Simulation summary

Calculations on neutral V_{Rb} in RbKPtTe₂ (Imm2) (supercell of 40 atoms) with v2-sregTM (remark: doubtful) yield a net spin magnetization integrated over the cell of 0.414 μ_B and a largest atomic spin magnetic moment of 0.054 μ_B.

With HSE06, we obtain for K_{Ba} (site 2 of 2) in Ba₄TiRu₃O₁₂ (R3̄m) (1 out of 8) a net spin magnetization integrated over the cell of 9 μ_B and a largest atomic spin magnetic moment of 1.574 μ_B.

Calculations on a neutral Hf vacancy (site 1 of 2) in Hf3Ni4As4 (Fmm2) (33-atom cell) with LAK yield a net spin magnetization integrated over the cell of 2.022 μ_B and a largest atomic spin magnetic moment of 0.559 μ_B.

With LDA, we obtain for Nb substituting for Zr (site 1 of 3) in HfZr3S7Se (P3m1) (1 in 9) (remark: doubtful: the moment doesn't fit the electron count, so bands are partly filled on this k-mesh) a net spin magnetization integrated over the cell of 0.625 μ_B and a largest atomic spin magnetic moment of 0.243 μ_B.

Calculations on Ge_{In} (site 3 of 4) in In₄TeS₃ (Pm) (6.25% Ge substitution) with r2SCAN+D3(BJ)-ATM yield a net spin magnetization integrated over the cell of 1 μ_B and a largest atomic spin magnetic moment of 0.166 μ_B.

Calculations on Ni_{Bi} in rhombohedral double perovskite Ba₂BiTaO₆ (1 out of 4) with DD-r2SCANH yield a net spin magnetization integrated over the cell of 3 μ_B and a largest atomic spin magnetic moment of 1.839 μ_B.

With PBE0, we obtain for neutral Znᵢ in Mg₂Zn₂S₃Te (P3m1) (supercell of 32 atoms) (remark: doubtful: the run may have ended in a false, metastable or unconverged electronic or spin state) a net spin magnetization integrated over the cell of 0.500 μ_B and a largest atomic spin magnetic moment of 0.129 μ_B.

With PBEsol, we obtain for N_{O} (next to 4 Gd) in pyrochlore gadolinium zirconate (1 out of 28) a net spin magnetization integrated over the cell of 55 μ_B and a largest atomic spin magnetic moment of 6.854 μ_B.